Simulation summary

We ran MACE-MPA-0 (machine-learned potential) on Sn2Pd3Ni3 [Pmm2, #25] (1/1 superlattice) and found that its K0 is 146 GPa. When NbTaN2 [Pmm2, #25] (1/1 superlattice) is calculated with SevenNet-0 (machine-learned potential), the K0 is 287 GPa. When Sc4InGaS2 [P-6m2] (1 + 1 superlattice) is calculated with SevenNet-l3i5 (machine-learned potential), the K0 is 90 GPa. We ran PET-OMAD-S (machine-learned potential) on Cu2V5Ta5 [Pmmm, #47] (1/1 superlattice) and found that its K0 is 170 GPa.